First-principles data

Compound & Space group & Method & Result \\
\hline
CoNi$_{14}$Rh intermetallic & Amm2, orthorhombic & DFT-r2SCAN & average QTAIM atomic volume of Co 10.2 Å3; average QTAIM atomic volume of Ni 10.6 Å3; average QTAIM atomic volume of Rh 14.0 Å3 \\
LaCu6Ga6 & Immm & DFT-r2SCAN & average QTAIM atomic volume of La 20.3 Å3; average QTAIM atomic volume of Cu 13.3 Å3; average QTAIM atomic volume of Ga 15.5 Å3 \\
FeNiP (iron nickel phosphide) & P$\bar{6}$2m, hexagonal & DFT-r2SCAN & average QTAIM atomic volume of Fe 9.8 Å3; average QTAIM atomic volume of Ni 10.1 Å3; average QTAIM atomic volume of P 13.9 Å3 \\
C30H14F10 & P-1 & r2SCAN+rVV10 & average QTAIM atomic volume of C 9.7 Å3; average QTAIM atomic volume of H 6.3 Å3; average QTAIM atomic volume of F 15.3 Å3 \\